When the reaction Ru(tmm)(CO)3 → Ru(tmm)(CO)2* + CO* (Ru(tmm)(CO)3 = tricarbonyl(trimethylenemethane)ruthenium) at a full inhibitor layer of (dimethylamino)trimethylsilane (bound by SiMe3(NMe2) → SiC5H14N* + ½ H2; 2.0 per nm²) on bare W(110) surface (1.48 nm² cell, gas at 10 Pa) is calculated with transition-state theory on rev-vdW-DF2//r²SCAN+rVV10 (remark: not checked against measurements; from a constrained structure, not a true saddle; the inhibitors move aside, over an unknown barrier; the rate leaves out the wait in a deeper state, so may be far too fast; the top may be a constrained point on the way into the layer; with estimated vibrations), the log10 of the rate constant of the reaction from the adsorbed state in s⁻¹ (250 °C) is -3.8.

When RP Ba2ZrO4 ((001) film at +2% biaxial strain, space group P42/ncm, the ideal Ruddlesden-Popper cell's axes a ≤ b) is calculated with PBEsol (remark: the same calculation in PBEsol on the r2SCAN+rVV10 structure missed its lab check), the optical permittivity along a is 4.48, the optical permittivity along b is 4.48 and the optical permittivity along c is 4.62.

We ran RPBE on r²SCAN geometries on W impurity in V2N (P-31m) (rich limits set by the pure elements or spontaneous vacancies, ignoring other compounds) (remark: not checked against measurements; this route is in doubt) and found that its equilibrium activation energy of diffusion as an interstitial, from its most stable site (V-rich) is 6.82 eV and its equilibrium activation energy of diffusion as an interstitial, from its most stable site (N-rich) is 8.10 eV.

We ran rev-vdW-DF2 on Al(CH3)Cl2* dissociation into AlCl2* and CH3* on Ru(0001) (remark: this method missed its lab check; no saddle, as the path falls straight to the products) and found that its energy of the proposed path's top relative to the gas-phase reactant is -2.25 eV.

We ran rev-vdW-DF2 on MoOCl2* → MoCl2* + O* on the Mo/N-terminated β-Mo2N(001) surface and found that its Mo-O distance in the transition state (breaking bond) is 3.54 Å, its magnitude of the transition state's imaginary frequency (rigid slab) is 95 cm-1, its net Bader charge on the adsorbate in the transition state is -1.42 e and its zero-point correction to the forward barrier is -0.02 eV.

We ran RPBE//rev-vdW-DF2 on the reaction MoCp(CO)2(NO)* → Mo(cyclo[CCHCHCHCH])(CO)2(NO)* + H* on Mo(110) precovered with 1.7 (Cp) per nm² (1.75 nm² cell) (remark: the barrier may be too high, as the path starts above the reactants' lowest state) and found that its energy of the transition state relative to the gas-phase reactant is -0.60 eV.

When a N interstitial (N_i) in GaN (charge +2, C1 but nearly Cs symmetry, local vibrational mode: the 3rd highest of 3, an asymmetric Ga-N-Ga stretch, in a phonon gap) is calculated with RPBE at r²SCAN's lattice (remark: its lab check passed, but had no case like this), the harmonic wavenumber is 405 cm-1.

When the gas-phase dissociation SnH3(OMe)⁺ → SnH3 + OCH3⁺ (rearranged) is calculated with ωB97M-V//ωB97X-D3(BJ) (remark: not checked against measurements), the dissociation energy at 0 K is 1.26 eV.

We ran r²SCAN on an O atom (bonded to 4 In; 2.75 Å from the defect) at interstitial H (charge -1; as a hydroxyl; nearest metals Ga at 2.4 Å, In at 2.8 Å, In at 3.0 Å, In at 3.1 Å and In at 3.1 Å) in amorphous In-Ga-Zn oxide (In:Ga:Zn = 10:1:1) (remark: not checked against measurements; a learned potential made the glass; metals trap two of the electrons, and in HSE06 such forms are almost never as stable as charge +1; includes a lasting rearrangement of the glass; without the cell's charged background, about 0.2 eV higher per unit of positive charge; with the core hole its sign may differ) and found that its initial-state O 1s binding-energy shift (relative to its element's mean in the defect-free film) is -0.37 eV and its initial-state O 1s binding-energy shift (relative to the same atom without the defect) is -0.08 eV.

We ran B3LYP-D4/C-PCM on the first intermediate of Si-N bond cleavage by HF2⁻ in the silicon nitride cluster model Si(NHSiH3)2(OH)-NHSiH3 in aqueous solution (3 further explicit waters, etchant at 1 mol/L, associative path; at this point: adduct) and found that its Si-N distance (bond to the leaving group) is 1.742 Å, its Si-F distance (new bond) is 1.783 Å and its angle between the new bond and the bond to the leaving group is 88 degrees.

When H interstitial in amorphous In-Ga-Zn-O (In:Ga:Zn = 3:1:2) (charge +1, as a hydroxyl whose O is bonded to Ga at 1.87 Å, Zn at 1.92 Å, with the next O 1.57 Å from H) is calculated with r²SCAN (remark: a learned potential made the glass; this method's wavenumbers just missed their lab check), the harmonic O-H stretch wavenumber is 3148 cm-1, the O-H bond length is 0.989 Å and the Bader charge of H is 0.62 e.

When an orthorhombic (Pca2_1) ZrO2(001) ferroelectric capacitor with W(110) electrodes at zero bias (6 cation planes thick, bcc W strained to fit the film, abrupt single-domain model, polarization counted from cubic fluorite) is calculated with r²SCAN+rVV10 (remark: not checked against measurements; the film is so thin that its interfaces distort its middle), the out-of-plane zero-field polarization of the structure in the film's middle (counted from cubic fluorite) is 57.0 μC/cm², the electric displacement field in the film's middle is 57.6 μC/cm² and the out-of-plane strain in the film's middle (relative to the bulk at the same in-plane lattice) is -0.4 %.

When an Al atom occupying a Zn lattice site (Al_Zn) in ZnInGaO4 (R3m) (ordered model, charge +1, no free-carrier scattering, 1e20 defects/cm³, averaged over directions) is calculated with r²SCAN + T-matrix and Boltzmann transport (remark: this method missed its lab check on dopants that give free carriers; the real, disordered material conducts heat much less well), the lattice thermal conductivity at 300 K (with only the defect's mass change) is 23.7 W/(m K).

When bond scission in a free TaO(NH2) molecule to form TaO and NH2 is calculated with ωB97M-V//ωB97X-D3(BJ) (remark: not checked against measurements; spin-contaminated), the bond dissociation energy at 0 K is 4.04 eV.

When a substitutional C dopant adjacent to the Cr interstitial (C_Si–Cr_i) in Si (charge 0, Cs symmetry, local vibrational mode: the highest of 2 found about its light atoms) is calculated with RPBE at r²SCAN's lattice (remark: further local modes may be missing), the harmonic wavenumber (64-site cell, one k-point) is 707 cm-1.

We ran r²SCAN+rVV10 on an orthorhombic (Pca2_1) Hf0.5Zr0.5O2(111) ferroelectric capacitor with Ru(0001) electrodes at zero bias (6 cation planes thick, ordered alloy, hcp Ru strained to fit the film, abrupt single-domain model, polarization counted from cubic fluorite, with 1/4 O added for each outermost cation at its top interface, polarized away from the top interface) (remark: not checked against measurements) and found that its out-of-plane polarization in the film's middle as a share of the bulk's is 107 %.

When an O atom (bonded to 1 In and 2 Ga; 3.19 Å from the defect) at interstitial H (charge -1; as H on metal; nearest metals Zn at 1.6 Å, In at 1.8 Å, In at 3.2 Å, In at 3.4 Å and Ga at 3.5 Å) in amorphous mixed oxide of indium, gallium and zinc in the atomic proportions 2:1:1 is calculated with r²SCAN (remark: not checked against measurements; a learned potential made the glass; usually not the lowest form at this charge; includes a lasting rearrangement of the glass; without the cell's charged background, about 0.2 eV higher per unit of positive charge; with the core hole its sign may differ), the initial-state O 1s binding-energy shift (relative to its element's mean in the defect-free film) is -0.06 eV and the initial-state O 1s binding-energy shift (relative to the same atom without the defect) is 0.05 eV.

When an O atom (bonded to 4 Zn; 2.79 Å from the defect) at interstitial H (charge -1; as H on metal; nearest metals Zn at 1.6 Å, Zn at 1.7 Å, Zn at 2.7 Å, Zn at 3.0 Å and Zn at 3.0 Å) in amorphous mixed oxide of indium, gallium and zinc in the atomic proportions 1:3:6 is calculated with r²SCAN (remark: such values missed their lab check; a learned potential made the glass; usually not the lowest form at this charge), the quadrupole coupling C_Q of ¹⁷O is -2.41 MHz and the field-gradient asymmetry η is 0.66.

When 6.25 cat.% Gd + 3.12 cat.% Si co-doped tetragonal Hf0.5Zr0.5O2 (P42/nmc) with compensating O vacancies on 1.56% of O sites (stress-free, one quasi-random Zr15Hf14Gd2SiO63 cell) is calculated with r²SCAN+rVV10 (remark: not checked against measurements), the shortest edge of the pseudocubic cell is 5.086 Å, the middle edge of the pseudocubic cell is 5.086 Å and the longest edge of the pseudocubic cell is 5.165 Å.

When monoclinic P21/c HfO2 with 6.25% cation-site Lu doping and 1.56% of O sites vacant for charge compensation (clamped to the polar phase's (001) plane at 0% biaxial strain, in its own lowest orientation, one quasi-random Hf30Lu2O63 cell) is calculated with r²SCAN (remark: not checked against measurements), the mean static permittivity (at fixed strain) is 17.4, the static permittivity normal to the film (at fixed strain, with its long axis along the film's normal and its twofold axis in the film's plane) is 14.9, the mean optical permittivity is 4.51, the lowest principal static permittivity (at fixed strain) is 14.5, the middle principal static permittivity (at fixed strain) is 18.7 and the highest principal static permittivity (at fixed strain) is 18.9.

We ran PBE0-D3(BJ)//ωB97X-D3(BJ) on the process GeCl2(OH)(g) + e⁻ → GeCl(OH)(g) + Cl⁺(g) + 2e⁻ (remark: not checked against measurements) and found that its thermochemical threshold energy at 0 K is 14.90 eV.

We ran rev-vdW-DF2//r²SCAN+rVV10 on the reaction RuCpEt(CO)2 → Ru(C5H5)(CO)2* + Et* (RuCpEt(CO)2 = dicarbonyl(cyclopentadienyl)(ethyl)ruthenium) on amorphous HfO2 surface with an OH density of 6.7 nm⁻² (1.19 nm² cell) (remark: not checked against measurements; one patch of a glass that a learned potential made) and found that its reaction energy (from the separated reactants to the adsorbed products) is 0.61 eV.

When SiF2N(CH3)2* dissociation to SiFN(CH3)2* + F* on Si-terminated IrSi(011) (cell axes ordered b < a < c) is calculated with rev-vdW-DF2 (remark: not checked against measurements), the reaction energy (each species adsorbed separately) is -0.23 eV.

We ran PBEsol + defect scattering theory on a C atom occupying a Si lattice site (C_Si) in TiSi2 (Cmcm) (the 4c Si site whose nearest neighbor is Si at 2.38 Å) (remark: not checked against measurements) and found that its residual resistivity in the dilute limit (averaged over directions) is 5.04 μΩ cm per at.%.